First-principles data

Crystal; Space group; Functional; Result
Ga6PSb5; P3m1, No. 156; LDA; mean atomic volume 26 Å^3/atom
AuScTe2; I-42d, No. 122; AM05; calculated E_gap 0.9 eV
B20 RuGe; P213; PET-OMat-S (machine-learned potential); "mean κ_lat (T = 300 K) 4.694 W m-1 K-1; average κL at 300 K (isotopically pure) 4.794 W m-1 K-1"
P2Te2S; R-3m, No. 166; vdW-DF2; electron band mass 0.10 m₀
NaMg4PAs2; P4/mmm, No. 123; optPBE-vdW; formation energy from the elements -0.6 eV atom⁻¹
Gd3RhZn2; P4/mmm; PBEsol; B0 75 GPa
SnGe3; Cm, No. 8; r2SCAN; avg. distance from Ge to its 4 NNs 2.534 angstrom
Tl2Ga2S3Te; P3m1, No. 156; evGW0@r²SCAN; calculated Eg (direct) 0.757 eV